Calculations on hexagonal CrMoW2N4 in P-62m with HSE06 (remark: doubtful) yield a calculated E_gap of 0.00 eV. With HSE06, we obtain for monoclinic Sn2Si4GeC in Pm (under +2.25% shear between [001] and [010]) a calculated E_gap of 0.00 eV. With SCAN0, we obtain for RbAgHgSe2 in I-4m2 a calculated E_gap of 1.63 eV. With HISS, we obtain for orthorhombic Cr5Nb in Cmmm a calculated E_gap of 0.00 eV. With r²SCAN, we obtain for rhombohedral AgCo4 in R-3m (keeping the Co4Cu lattice) a calculated E_gap of 0.00 eV. Calculations on rhombohedral Pb4GeS2Se3 in R-3m with PBE0 yield a calculated E_gap of 1.24 eV. Calculations on tetragonal Al2Co in I4/mmm with HISS yield a calculated E_gap of 0.00 eV. With r²SCANh, we obtain for Mg2CdZn2Se5 in I-4m2 a calculated E_gap of 2.67 eV. With BEEF-vdW, we obtain for L12-ordered Pt3Co a calculated E_gap of 0.00 eV. Calculations on MoAu5 in P-62m (+1% biaxial strain in the (0001) plane) with PBEsol+DMFT yield a calculated E_gap of 0.00 eV. Calculations on monoclinic C6H6BrN in P2_1/m with rVV10 yield a calculated E_gap of 3.58 eV. Calculations on In2GeS4 in I-4m2 (at 2 GPa) with PBEsol yield a calculated E_gap of 0.00 eV.